Simulation summary

HSE06 ΔSCF on r2SCAN+rVV10 geometries run on amorphous Al2O3 with 7.2 F atoms/nm², surface Al atom (bonded to F and 4 O, and to C of the adsorbate; 1.7 Å below the adsorbate-free surface's top heavy atom) beside intact adsorbed Pt(MeCp)Me3, θ = 0.90 nm⁻² (remark: its lab check passed, but had no case like this; one small patch, and a learned potential made the glass; the surface is metastable, as it has a lower form; its calibration, in a metal, may not carry over) finished: Al 2p3/2 BE (vs. E_vac of the adsorbate-free surface, one-point calibration to experiment) = 81.40 eV